Simulation summary

| crystal | symmetry | case | theory | result |
|---|---|---|---|---|
| L21 Fe2MnGe | - | - | r2SCAN meta-GGA | V/N 12.1 Å³/atom |
| BaOsSi | P4/nmm | - | r2SCAN meta-GGA | V/N 29.4 Å³/atom |
| Sc2Ge2O7 | Fd-3m | - | G₀W₀@r2SCAN | calculated minimum direct G0W0 band gap without excitonic effects 6.57 eV |
| In2AlN3 | Cmc21 | - | r2SCAN+rVV10 | heat of formation -0.65 eV atom⁻¹ |
| Rb2Ti4O9 | C2/m | - | r2SCANh | calculated E_gap 4.51 eV |
| TmMoO4 | C2/c | - | hybrid HSE06, quasi-harmonic to first order | HSE06 mean CLTE, 300 K to 1000 K 9.2 ppm/K; average linear thermal expansion coefficient at room temperature (HSE06) 8.0 ppm/K; average Grüneisen parameter at room temperature (HSE06) 1.47; (∂P/∂T)_V at room temperature (HSE06) 3.93 MPa/K |
| SrAg2Au4 | I4/mmm | - | r2SCAN meta-GGA | V/N 20.3 Å³/atom |
| Ni3Mo2O8(TeO3) | C2/m | - | r2SCAN+U | density 5.40 g cm⁻³; energy relative to competing phases -4 meV per atom |
| LaCuSi | P63/mmc | - | GGA-PBEsol | modulus of rigidity 46 GPa; Young's modulus E 117 GPa |
| 2H-YCuO2 | - | - | HSE06's gap, shifted by Allen-Heine-Cardona theory (r2SCAN) and a learned potential's expansion (of a structure that only it relaxed) | renormalized bandgap at room temperature with phonons from r²SCAN 3.53 eV |
| Ca3Al2Ge2 (001) surface | Immm | - | r2SCAN meta-GGA | work function Φ 2.12 eV |
| Hf3Al4C6 | R-3m | - | r2SCAN meta-GGA | net magnetization 0.00 μB per atom |
| Sc3Ni2Si3 | Cmcm | - | phonons alone in r2SCAN, at 300 K | r2SCAN electron mean free path at room temperature, including any spin-orbit correction 7.2 nm; phonon contribution to the electrical resistivity at room temperature 41.46 uOhm cm |
| Ni2ZrGe | P63/mmc | - | r2SCAN meta-GGA | K_0 176 GPa |
| LaTeCl | P4/nmm | (211) surface | r2SCAN+rVV10 | surface energy σ 0.59 J/m2 |
| Sr3Mg7Ga4 | Immm | - | r2SCAN meta-GGA | phonon-limited resistivity at room temperature along the most conductive direction (r2SCAN) 32.27 uOhm cm; resistivity ratio of the least conductive to the most conductive direction at the r2SCAN level 2.15; phonon contribution to the resistivity at 77 K (Ziman formula, r2SCAN meta-GGA) 6.82 uOhm cm; r2SCAN phonon-limited TCR at room temperature 0.356 % per K; Drude mean free time of electrons at room temperature from the r2SCAN functional 10.2 fs; r2SCAN plasma frequency 3.49 eV |
| Zr2Ni3P3 | Pnma | - | r2SCAN meta-GGA | modulus of rigidity 97 GPa; Young's modulus E 248 GPa |
| Zn2GeSiP4 | I-4 | - | r2SCAN meta-GGA | largest principal value of the r2SCAN BTE lattice thermal conductivity tensor at room temperature 31.05 W/mK |
| PbMn4O8 | C2/m | - | r2SCAN+U | density 6.36 g cm⁻³; energy relative to competing phases 29 meV per atom; total DOS at the Fermi energy 0.13 per eV per atom |
| Sr3TaSb3O | Pnma | - | r2SCAN+rVV10 | K_0 37 GPa |
| Li4Mn3Fe3Sb2O16 | P1 | - | HSE06, on the structure from r2SCAN+U | optical permittivity ε_opt 4.34 |
| Ba4InTaO8 | Cmmm | - | r2SCAN meta-GGA | modulus of rigidity 53 GPa; Young's modulus E 137 GPa |
| Ag2HgSnTeS3 | P1 | - | HSEsol | V/N 25.9 Å³/atom |
| CaAu5Cd | I-4m2 | - | r2SCAN meta-GGA | net magnetization 0.00 μB per atom |